First-principles data

- otherwise hydrogen-covered germanium (001)-(2×1) surface, reaction SiHCl3(g) → SiHCl2* + Cl* (dissociative adsorption; SiHCl2 goes to the Ge atom and Cl to the Sn atom) at the two atoms of one dimer (bare Ge and bare Sn), slab model with a 2.56 nm² lateral cell: r2SCAN+rVV10 length of the new Si-Ge bond in the product 2.37 Å, length of the new Cl-Sn bond in the product 2.37 Å